Calculated properties

## Si(001)-(2×1) surface terminated with hydrogen except at the reaction site, band of the antisymmetric Si-H stretch of SiH2 bonded to two Si (one mode per cell) at the reacting site after the step Si2H6(g) → Si2H5* + H* (at the two atoms of one dimer (bare Si and bare Si)), 2.4 nm² supercell
rev-vdW-DF2 results
remark: the product may have lower forms
average length of the bonds undergoing the stretching vibration: 1.500 Å

## amorphous SiO2 slab bearing 4.1 OH per square nanometer of surface, band of the symmetric Si-O stretch of O bonded to C and Si (mixed with the skeletal bend at Si bonded to C and three O; one mode per cell) at the reacting site after the step O-H* + SiPh(OMe)3 → O-SiPh(OMe)2* + MeOH, 1.5 nm² supercell
rev-vdW-DF2 results
remark: one small patch, and a learned potential made the glass; the product may have lower forms
average length of the bonds undergoing the stretching vibration: 1.661 Å